Calculated properties

Formula  Space group  System  Method  Remark  Result
rhombohedral Fe1 Ni6  R-3  -  PBEsol+DMFT  -  largest screened d-shell local moment in the paramagnetic phase 2.541 μ_B; highest instantaneous on-site magnetic moment of the d electrons 2.765 μ_B
monoclinic Cu2 Li2 O6 Te1  C2/m  -  PBEsol+DMFT  -  largest screened d-shell local moment in the paramagnetic phase 0.872 μ_B; highest instantaneous on-site magnetic moment of the d electrons 0.945 μ_B
CuTi2Sb3  P-4m2  -  PBEsol+DMFT  -  largest screened d-shell local moment in the paramagnetic phase 0.258 μ_B; highest instantaneous on-site magnetic moment of the d electrons 1.667 μ_B
hexagonal Fe1 Sc6 Se2(10-10) slab  P-62m  12.7-Å-thick slab  PBEsol+DMFT  -  largest screened d-shell local moment in the paramagnetic phase 0.168 μ_B; highest instantaneous on-site magnetic moment of the d electrons 1.759 μ_B; quasiparticle mass enhancement factor m*/mb 1.042
tetragonal Co1 La1 Ni1 P2(1 0 0) slab  I-4m2  5.7-Å-thick slab  PBEsol+DMFT  -  largest screened d-shell local moment in the paramagnetic phase 0.165 μ_B; highest instantaneous on-site magnetic moment of the d electrons 1.374 μ_B; quasiparticle mass enhancement factor m*/mb 1.222
RhCo7  Fm-3m  -  PBEsol+DMFT  -  largest screened d-shell local moment in the paramagnetic phase 0.896 μ_B; highest instantaneous on-site magnetic moment of the d electrons 1.656 μ_B
tetragonal Al5 Co1 Cu3 Ni1  P4mm  V_{Cu}^0 defect (site 1 of 3), 40-site supercell  PBEsol+DMFT  -  largest screened d-shell local moment in the paramagnetic phase 0.327 μ_B; highest instantaneous on-site magnetic moment of the d electrons 1.349 μ_B
TiMn2Ga3  Cmmm  (100) surface, 3.8 Å film  PBEsol+DMFT  -  largest screened d-shell local moment in the paramagnetic phase 2.700 μ_B; highest instantaneous on-site magnetic moment of the d electrons 3.107 μ_B
Al2 Fe1 Mn1  -  (110) slab, thickness ~8 Å, Ti replacing the outermost Al atoms  PBEsol+DMFT  -  largest screened d-shell local moment in the paramagnetic phase 2.166 μ_B; highest instantaneous on-site magnetic moment of the d electrons 2.748 μ_B
monoclinic dichlorobis(hydrazine)manganese(II)  C2/m  -  PBEsol+DMFT  -  largest screened d-shell local moment in the paramagnetic phase 4.858 μ_B; highest instantaneous on-site magnetic moment of the d electrons 4.872 μ_B
diamond cubic elemental silicon  Fd-3m  Co_{Si} defect, 1/32 substitution  PBEsol+DMFT  -  largest screened d-shell local moment in the paramagnetic phase 0.219 μ_B; highest instantaneous on-site magnetic moment of the d electrons 1.275 μ_B
hexagonal Co4 Ga1 La1  P-6m2  Zn_{Ga} defect, 1/6 substitution  PBEsol+DMFT  -  largest screened d-shell local moment in the paramagnetic phase 0.725 μ_B; highest instantaneous on-site magnetic moment of the d electrons 1.594 μ_B
rhombohedral Ni4 O8 Sr1  R-3m  S_{Ni} defect (site 1 of 2), 1/8 substitution  PBEsol+DMFT  -  largest screened d-shell local moment in the paramagnetic phase 1.720 μ_B; highest instantaneous on-site magnetic moment of the d electrons 1.802 μ_B
tetragonal Cr1 Pd5 Te1  P4/mmm  Pd_{Te}^0 defect, 28-site supercell  PBEsol+DMFT  not the ground state  largest screened d-shell local moment in the paramagnetic phase 4.304 μ_B; highest instantaneous on-site magnetic moment of the d electrons 4.398 μ_B
rhombohedral Cu1 F6 Pd1  R-3  Cd_{Cu} defect, 1/4 substitution  PBEsol+DMFT  -  largest screened d-shell local moment in the paramagnetic phase 0.944 μ_B; highest instantaneous on-site magnetic moment of the d electrons 0.993 μ_B
tetragonal Al4 Fe5 Si1  P4/mmm  V_{Si}^0 defect, 40-site supercell  PBEsol+DMFT  -  largest screened d-shell local moment in the paramagnetic phase 0.595 μ_B; highest instantaneous on-site magnetic moment of the d electrons 1.745 μ_B
cubic silver tetracyanoborate  P-43m  Cr_{Ag} defect, 1/4 substitution  PBEsol+DMFT  -  largest screened d-shell local moment in the paramagnetic phase 4.565 μ_B; highest instantaneous on-site magnetic moment of the d electrons 4.615 μ_B
tetragonal Co1 Pt4(1 1 0) slab  I4/m  4.3-Å-thick slab  PBEsol+DMFT  -  largest screened d-shell local moment in the paramagnetic phase 1.680 μ_B; highest instantaneous on-site magnetic moment of the d electrons 1.949 μ_B; quasiparticle mass enhancement factor m*/mb 3.094
rhombohedral C7 Nb2 Ta5  R-3m  -  PBEsol+DMFT  -  largest screened d-shell local moment in the paramagnetic phase 0.044 μ_B; highest instantaneous on-site magnetic moment of the d electrons 1.656 μ_B
monoclinic S4 Se2 Sn2 V1  C2/m  atomically thin sheet, 2 layers thick  PBEsol+DMFT  -  largest screened d-shell local moment in the paramagnetic phase 1.065 μ_B; highest instantaneous on-site magnetic moment of the d electrons 1.929 μ_B; quasiparticle mass enhancement factor m*/mb 2.015
LiMoOsAl  F-43m  In substituting for Al, 1 in 8  PBEsol+DMFT  -  largest screened d-shell local moment in the paramagnetic phase 0.072 μ_B; highest instantaneous on-site magnetic moment of the d electrons 1.750 μ_B
orthorhombic Cu2 Nb3 Sb6 Ta1  Fmm2  -  PBEsol+DMFT  -  largest screened d-shell local moment in the paramagnetic phase 0.184 μ_B; highest instantaneous on-site magnetic moment of the d electrons 1.766 μ_B; quasiparticle mass enhancement factor m*/mb 1.098
MnPd2Au  P4/mmm  neutral H interstitial, 32-atom cell  PBEsol+DMFT  -  largest screened d-shell local moment in the paramagnetic phase 4.130 μ_B; highest instantaneous on-site magnetic moment of the d electrons 4.204 μ_B
rhombohedral As1 Cr3 Cu2 S8  R-3m  H_{i}^0 defect, 28-site supercell  PBEsol+DMFT  -  largest screened d-shell local moment in the paramagnetic phase 2.995 μ_B; highest instantaneous on-site magnetic moment of the d electrons 3.246 μ_B
triclinic Cl2 Nb1 Se2  P-1  W_{Nb} defect, 1/6 substitution  PBEsol+DMFT  -  largest screened d-shell local moment in the paramagnetic phase 0.065 μ_B; highest instantaneous on-site magnetic moment of the d electrons 1.582 μ_B
Mn3Se4Te2  P3m1  P substituting for Se (site 3 of 4), 1 in 16  PBEsol+DMFT  -  largest screened d-shell local moment in the paramagnetic phase 3.276 μ_B; highest instantaneous on-site magnetic moment of the d electrons 3.492 μ_B
orthorhombic Al6 Ir5 Rh1  Cmmm  -  PBEsol+DMFT  -  largest screened d-shell local moment in the paramagnetic phase 0.071 μ_B; highest instantaneous on-site magnetic moment of the d electrons 1.124 μ_B; quasiparticle mass enhancement factor m*/mb 1.024
Ta6Fe7 μ phase  -  -  PBEsol+DMFT  -  largest screened d-shell local moment in the paramagnetic phase 0.839 μ_B; highest instantaneous on-site magnetic moment of the d electrons 1.976 μ_B; quasiparticle mass enhancement factor m*/mb 1.849
rhombohedral Al8 Mn5  R3m  -  PBEsol+DMFT  -  largest screened d-shell local moment in the paramagnetic phase 0.758 μ_B; highest instantaneous on-site magnetic moment of the d electrons 2.104 μ_B
tetragonal Al1 Fe2 Mn1  I4/mmm  Sn_{Mn} defect, 1/8 substitution  PBEsol+DMFT  -  largest screened d-shell local moment in the paramagnetic phase 2.396 μ_B; highest instantaneous on-site magnetic moment of the d electrons 2.839 μ_B
Mg2Ni4C  I41/amd  -  PBEsol+DMFT  -  largest screened d-shell local moment in the paramagnetic phase 0.077 μ_B; highest instantaneous on-site magnetic moment of the d electrons 0.985 μ_B; quasiparticle mass enhancement factor m*/mb 1.289
Mg2Fe3P  R-3m  neutral Fe vacancy, 24-atom cell  PBEsol+DMFT  not the ground state  largest screened d-shell local moment in the paramagnetic phase 1.431 μ_B; highest instantaneous on-site magnetic moment of the d electrons 2.115 μ_B